C18H8N4O2 in C2/m, at 1 GPa
functional: vdW-DF3-opt2
calculated E_g (direct): 1.338 eV

GaAl6NAs6 in Cm, on the lattice of GaAl6NP6
functional: r²SCAN
hole effective mass (harmonic mean over directions): 0.356 mₑ

ordered Hf0.5Zr0.5Ag2 in Immm, orthorhombic
functional: MACE-MPA-0 (machine-learned potential)
volume: 19.2 A^3/atom

Cs1 Hg2 P1 Rb1 Sb1 in P-3m1, trigonal
functional: AM05
calculated electronic band gap: 0.00 eV